Computed values

PBEsol predicts that the (100) surface plane of Ca₂CuO₂Cl₂ (calcium copper oxychloride) (I4/mmm) (7.7 Å film) has a γ_surf of 0.77 J m-2.
MEAM (force field) gives CoAl₂(112̄0) (P3̄m1) (5.5 Å film) a γ_surf of 1.51 J m-2.
LDA predicts that the (110) surface of CsRbFCl (P4mm) (9.5 Å film) has a γ_surf of 0.16 J m-2.
PET-OMAD-S (machine-learned potential) gives the (100) surface of Na3PSe4 (P-421c) (11.0 Å film) a γ_surf of 0.27 J m-2.
revPBE predicts that the (010) surface plane of TiSi (titanium monosilicide) (Cmmm) (8.4 Å film) (remark: doubtful: it includes the strain energy of another functional's geometry) has a γ_surf of 1.03 J m-2.
PBE predicts that Li₄Cl₃Br(112̄0) (R3̄m) (3.7 Å film) has a γ_surf of 0.18 J m-2.
PBEsol predicts that L12 Pt₃Zn(111) (6.7 Å film) has a γ_surf of 1.77 J m-2.
PBE predicts that Mg₃SSeTe(112̄0) (P3m1) (4.3 Å film) has a γ_surf of 0.30 J m-2.
r2SCAN predicts that the (0001) surface of alpha-quartz BeF2 (P3121) (5.3 Å film) has a γ_surf of 0.95 J m-2.
MACE-MPA-0 (machine-learned potential) predicts that TiPtSi₂(100) (Pmn2₁) (6.1 Å film) has a γ_surf of 1.19 J m-2.
SevenNet-l3i5 (machine-learned potential) predicts that the (111) surface of ThTl3 (Pm-3m) (5.5 Å film) has a γ_surf of 0.41 J m-2.
r2SCAN gives WNbSi₄(001) (I4₁/amd) (12.0 Å film) (remark: doubtful: it includes the strain energy of another functional's geometry) a γ_surf of 2.25 J m-2.
PET-MAD-S 1.6 (machine-learned potential) predicts that the (0001) surface of TaGe2 (P6222) (4.5 Å film) has a γ_surf of 1.63 J m-2.
vdW-DF-cx gives the (100) surface of Pb4SnSe5 (I4/mmm) (8.6 Å film) (remark: doubtful: it includes the strain energy of another functional's geometry) a γ_surf of 0.49 J m-2.
PBE gives CaGa₂(101̄0) (P6₃/mmc) (7.8 Å film) a γ_surf of 1.20 J m-2.
PBEsol gives PtPdZn₂(110) (Pmmm) (8.7 Å film) a γ_surf of 1.51 J m-2.